Simulation summary

Task: estimate the PET-OMat-S (machine-learned potential) result for Sr2Na2NiO2Se2 in I4/mmm.
Answer: bulk modulus K 55 GPa

Task: estimate the PBEsol+DMFT result for MoNi<sub>5</sub> in P4/mmm, no. 123.
Answer: largest lasting magnetic moment of any d shell in the paramagnetic regime 0.330 μB, maximum short-time (τ = 0) d-shell moment 1.750 μB and mass enhancement m*/m 2.024